Simulation summary

1. Al (space group No. 225), unsupported Ø 1.03 nm nanowire with [100] axial orientation, made, 21 atoms per repeat, 300 K, current along the wire: PBEsol on rescaled r2SCAN geometries (remark: not checked against measurements) ballistic-limit conductance (chemical potential shift Δμ = -0.2 eV) 17.7 G₀, ballistic-limit conductance (chemical potential shift Δμ = -0.1 eV) 16.8 G₀, ballistic-limit conductance (chemical potential shift Δμ = +0.1 eV) 14.9 G₀, ballistic-limit conductance (chemical potential shift Δμ = +0.2 eV) 14.8 G₀
2. ZrN (space group No. 225), unsupported Ø 0.78 nm nanowire with [100] axial orientation, made, 18 atoms per repeat, as Zr9N9, 300 K, current along the wire: PBEsol on rescaled r2SCAN geometries (remark: not checked against measurements) G_ball 6.35 G₀, Sharvin conductance per unit cross section G_Sh/A 1.06 ×10¹⁵ S/m², ballistic conductance per area normalized to the bulk value 0.998, σ/σ_bulk (same constant τ) 0.808
3. PtAl (space group No. 198), unsupported Ø 0.75 nm nanowire with [111] axial orientation, made, 26 atoms per repeat, as Al13Pt13, 300 K, current along the wire: RPBE on rescaled r2SCAN geometries (remark: not checked against measurements; partly reconstructed from the ideal cut; very sensitive to the Fermi level) G_ball 2.21 G₀, Sharvin conductance per unit cross section G_Sh/A 0.373 ×10¹⁵ S/m², ballistic conductance per area normalized to the bulk value 1.60, σ/σ_bulk (same constant τ) 1.08
4. IrAl (space group Pm-3m), free-standing 0.57 nm diameter [111] nanowire, 10 atoms per repeat, as Al5Ir5, 300 K, current along the wire: PBEsol on rescaled r2SCAN geometries (remark: not checked against measurements) ballistic-limit conductance (chemical potential shift Δμ = -0.2 eV) 0.949 G₀, ballistic-limit conductance (chemical potential shift Δμ = -0.1 eV) 1.51 G₀, ballistic-limit conductance (chemical potential shift Δμ = +0.1 eV) 2.71 G₀, ballistic-limit conductance (chemical potential shift Δμ = +0.2 eV) 2.93 G₀
5. TiSi2 (space group Fddd), free-standing 0.58 nm diameter [100] nanowire, with a the shortest axis and c the longest, 9 atoms per repeat, as Ti3Si6, 300 K, current along the wire: RPBE on rescaled r2SCAN geometries (remark: not checked against measurements; partly reconstructed from the ideal cut; gapped, so only thermal carriers conduct and the value is very unsure) G_ball 0.0672 G₀, Sharvin conductance per unit cross section G_Sh/A 0.0194 ×10¹⁵ S/m², ballistic conductance per area normalized to the bulk value 0.0293, σ/σ_bulk (same constant τ) 0.0071
6. Ag (space group No. 225), unsupported Ø 0.78 nm nanowire with [110] axial orientation, made, 8 atoms per repeat, 300 K, current along the wire: RPBE on rescaled r2SCAN geometries (remark: not checked against measurements) G_ball 5.90 G₀, Sharvin conductance per unit cross section G_Sh/A 0.913 ×10¹⁵ S/m², ballistic conductance per area normalized to the bulk value 1.05, σ/σ_bulk (same constant τ) 0.975
7. Rh (space group No. 225), unsupported Ø 0.64 nm nanowire with [100] axial orientation, made, 9 atoms per repeat, 300 K, current along the wire: r2SCAN (remark: not checked against measurements; magnetic here, unlike the bulk, perhaps spuriously; functionals differ widely on its moments) G_ball 6.73 G₀, Sharvin conductance per unit cross section G_Sh/A 1.60 ×10¹⁵ S/m², ballistic conductance per area normalized to the bulk value 0.674, σ/σ_bulk (same constant τ) 0.383, percentage of ballistic conductance carried by majority-spin electrons 49 %
8. Os (space group No. 194), unsupported Ø 1.53 nm nanowire with [2-1-10] axial orientation, made, 36 atoms per repeat, 300 K, current along the wire: r2SCAN (remark: not checked against measurements) G_ball 33.7 G₀, Sharvin conductance per unit cross section G_Sh/A 1.42 ×10¹⁵ S/m², ballistic conductance per area normalized to the bulk value 1.21, σ/σ_bulk (same constant τ) 0.824
9. NbAs (space group No. 109), unsupported Ø 0.43 nm nanowire with [110] axial orientation, made, 4 atoms per repeat, as Nb2As2, 300 K, current along the wire: RPBE on rescaled r2SCAN geometries (remark: not checked against measurements) ballistic-limit conductance (chemical potential shift Δμ = -0.2 eV) 1.48 G₀, ballistic-limit conductance (chemical potential shift Δμ = -0.1 eV) 1.50 G₀, ballistic-limit conductance (chemical potential shift Δμ = +0.1 eV) 2.12 G₀, ballistic-limit conductance (chemical potential shift Δμ = +0.2 eV) 2.05 G₀
10. IrSi (space group No. 62), unsupported Ø 0.59 nm nanowire with [001] axial orientation, made, 12 atoms per repeat, as Ir6Si6, 300 K, current along the wire: PBEsol on rescaled r2SCAN geometries (remark: not checked against measurements; partly reconstructed from the ideal cut; its moments gain little, and may vanish with more k-points) ballistic-limit conductance (chemical potential shift Δμ = -0.2 eV) 2.24 G₀, ballistic-limit conductance (chemical potential shift Δμ = -0.1 eV) 2.49 G₀, ballistic-limit conductance (chemical potential shift Δμ = +0.1 eV) 2.09 G₀, ballistic-limit conductance (chemical potential shift Δμ = +0.2 eV) 2.14 G₀
11. Au (space group No. 225), unsupported Ø 1.07 nm nanowire with [100] axial orientation, made, 21 atoms per repeat, 300 K, current along the wire: PBEsol on rescaled r2SCAN geometries (remark: not checked against measurements) ballistic-limit conductance (chemical potential shift Δμ = -0.2 eV) 9.96 G₀, ballistic-limit conductance (chemical potential shift Δμ = -0.1 eV) 10.3 G₀, ballistic-limit conductance (chemical potential shift Δμ = +0.1 eV) 11.7 G₀, ballistic-limit conductance (chemical potential shift Δμ = +0.2 eV) 11.7 G₀
12. MoSi2 (space group No. 139), unsupported Ø 0.46 nm nanowire with [100] axial orientation, made, 4 atoms per repeat, as Mo2Si2, 300 K, current along the wire: PBEsol + non-self-consistent spin-orbit coupling on rescaled r2SCAN geometries (remark: not checked against measurements; functionals differ widely on its moments) G_ball 3.01 G₀, Sharvin conductance per unit cross section G_Sh/A 1.41 ×10¹⁵ S/m², ballistic conductance per area normalized to the bulk value 12.0, σ/σ_bulk (same constant τ) 13.9
13. Pt (space group Fm-3m), free-standing 0.73 nm diameter [111] nanowire, 19 atoms per repeat, 300 K, current along the wire: PBEsol (remark: not checked against measurements) ballistic-limit conductance (chemical potential shift Δμ = -0.2 eV) 4.30 G₀, ballistic-limit conductance (chemical potential shift Δμ = -0.1 eV) 5.10 G₀, ballistic-limit conductance (chemical potential shift Δμ = +0.1 eV) 5.02 G₀, ballistic-limit conductance (chemical potential shift Δμ = +0.2 eV) 4.52 G₀
14. RhSi (space group No. 198), unsupported Ø 0.86 nm nanowire with [110] axial orientation, made, 30 atoms per repeat, as Rh15Si15, 300 K, current along the wire: r2SCAN (remark: not checked against measurements; magnetic here, unlike the bulk, perhaps spuriously; functionals differ widely on its moments; another spin state competes; the k-mesh may miscount a channel) G_ball 1.37 G₀, Sharvin conductance per unit cross section G_Sh/A 0.182 ×10¹⁵ S/m², ballistic conductance per area normalized to the bulk value 1.86, σ/σ_bulk (same constant τ) 1.06, percentage of ballistic conductance carried by majority-spin electrons 38 %
15. TiN (space group No. 225), unsupported Ø 0.98 nm nanowire with [110] axial orientation, made, 24 atoms per repeat, as Ti12N12, 300 K, current along the wire: RPBE on rescaled r2SCAN geometries (remark: not checked against measurements; a lower magnetic state may have been missed; very sensitive to the Fermi level) ballistic-limit conductance (chemical potential shift Δμ = -0.2 eV) 3.74 G₀, ballistic-limit conductance (chemical potential shift Δμ = -0.1 eV) 5.82 G₀, ballistic-limit conductance (chemical potential shift Δμ = +0.1 eV) 5.05 G₀, ballistic-limit conductance (chemical potential shift Δμ = +0.2 eV) 4.17 G₀
16. RhAl (space group Pm-3m), free-standing 1.83 nm diameter [110] nanowire, 84 atoms per repeat, as Al42Rh42, 300 K, current along the wire: RPBE on rescaled r2SCAN geometries (remark: not checked against measurements; the k-mesh may miscount a channel) G_ball 11.2 G₀, Sharvin conductance per unit cross section G_Sh/A 0.321 ×10¹⁵ S/m², ballistic conductance per area normalized to the bulk value 0.765, σ/σ_bulk (same constant τ) 0.417